DFT results

| Compound | Space group | Theory | Result |
|---|---|---|---|
| K4SiSe4 | P42/nmc | DFT-r2SCAN | r2SCAN gap without the coupling 2.75 eV |
| LaNiRuAs2 | P4/nmm | DFT-r2SCAN | electrons per atom (filled shells, La 5d) 2.2; electrons per atom (filled shells, La 4f) 0.2; band centre from the Fermi level (filled shells, La 4f) -2.05 eV; electrons per atom (filled shells, Ni 3d) 8.8; band centre from the Fermi level (filled shells, Ni 3d) -2.24 eV; electrons per atom (filled shells, Ru 4d) 7.4 |
| Ca2ZnAl2 | C2/m | DFT-r2SCAN | plasma frequency 3.64 eV; rms Fermi velocity 4.47 ×10⁵ m/s; resistivity times mean free path 18.0 ×10⁻¹⁶ Ω m²; lowest plasma frequency 2.93 eV; highest plasma frequency 4.26 eV; resistivity times mean free path along best axis 13.6 ×10⁻¹⁶ Ω m² |
| C12H18BrNO3 | P21 | r2SCAN+rVV10 | electron density of states mass 9.6 m_e; effective density of conduction states at 300 K 7.5e+20 per cm³; distance to the next conduction band 0.00 eV; hole mass 5.0 m_e; hole density of states mass 4.8 m_e; effective density of valence states at 300 K 2.6e+20 per cm³ |